- Ag2CuF4 (Cmmm): r2SCAN+U magnetic moment per atom 0.14 Bohr magnetons per atom